Simulation summary

| crystal | space group | method | remark | result |
|---|---|---|---|---|
| BaMgAg₂As₂O₈ | P3̄ | SevenNet-0 (machine-learned potential) | - | polycrystalline shear modulus in the Voigt-Reuss-Hill approximation 26.86 GPa; Young's modulus (Voigt–Reuss–Hill average) 71.63 GPa; single-crystal elastic constant C11 129.1 GPa; single-crystal elastic constant C12 75.91 GPa; single-crystal elastic constant C13 43.15 GPa; single-crystal elastic constant C33 88.23 GPa |
| C24F16N2 | P21/c | SevenNet-l3i5+D3(BJ) (machine-learned potential) | - | polycrystalline shear modulus in the Voigt-Reuss-Hill approximation 3.22 GPa; Young's modulus (Voigt–Reuss–Hill average) 8.79 GPa; Poisson's ratio (Voigt–Reuss–Hill average) 0.365 |
| MoCu₃RuNi₃ | Aem2 | SevenNet-0 (machine-learned potential) | - | polycrystalline shear modulus in the Voigt-Reuss-Hill approximation 49.77 GPa; Young's modulus (Voigt–Reuss–Hill average) 137.8 GPa; max. Γ phonon freq. (computed cell) 278.6 cm^-1; total energy with respect to the Pmm2-ordered phase -0.049 meV atom⁻¹; Poisson's ratio (Voigt–Reuss–Hill average) 0.384; aggregate compressional wave velocity VP 5.281 km/s |
| Ba₂Zn₂Ge | C2/c | r²SCAN | doubtful: the cells may differ in a second way, such as a distortion that only some of them made, so their differences needn't come from the stated change | polycrystalline shear modulus in the Voigt-Reuss-Hill approximation 9.49 GPa; Young's modulus (Voigt–Reuss–Hill average) 25.66 GPa |
| Cd₂Zn₄SeTe₅ | P3m1 | r²SCAN | - | polycrystalline shear modulus in the Voigt-Reuss-Hill approximation 20.27 GPa; Young's modulus (Voigt–Reuss–Hill average) 53.19 GPa; single-crystal elastic constant C11 76.62 GPa; single-crystal elastic constant C12 31.96 GPa; single-crystal elastic constant C13 29.19 GPa |
| SrCF | C2/m | r²SCAN | - | polycrystalline shear modulus in the Voigt-Reuss-Hill approximation 19.62 GPa; Young's modulus (Voigt–Reuss–Hill average) 52.87 GPa; Poisson's ratio (Voigt–Reuss–Hill average) 0.347; aggregate compressional wave velocity VP 4.758 km/s; aggregate shear-wave velocity VS 2.302 km/s |
| Mo₄NiGaS₈ | F4̄3m | MACE-MPA-0 (machine-learned potential) | - | polycrystalline shear modulus in the Voigt-Reuss-Hill approximation 48.42 GPa; Young's modulus (Voigt–Reuss–Hill average) 129.3 GPa; single-crystal elastic constant C11 184.3 GPa; single-crystal elastic constant C12 103.8 GPa; single-crystal elastic constant C44 54.79 GPa; Poisson's ratio (Voigt–Reuss–Hill average) 0.335 |
| TiNiGe | P-62m | PET-OMat-S (machine-learned potential) | - | polycrystalline shear modulus in the Voigt-Reuss-Hill approximation 70.51 GPa; Young's modulus (Voigt–Reuss–Hill average) 183.4 GPa; single-crystal elastic constant C11 235.7 GPa; single-crystal elastic constant C12 101.6 GPa; single-crystal elastic constant C13 124.4 GPa; single-crystal elastic constant C33 204.9 GPa |